First-principles data

Task: estimate the ωB97X-D3(BJ) result for gaseous ZrF4(PMe3)⁻ (doublet, anion of: tetrafluoro(trimethylphosphine)zirconium) (remark: the ion is at best metastable).
Answer: shortest central atom–ligand distance d(Zr–F) 1.997 angstrom, longest centre–ligand distance r_max(Zr–F) 2.048 angstrom, interatomic distance d(Zr-P) 2.736 angstrom, smallest F–Zr–F valence angle 94 deg, largest ∠F–Zr–F 161 deg and minimum bond angle θ(F–Zr–P) 73 deg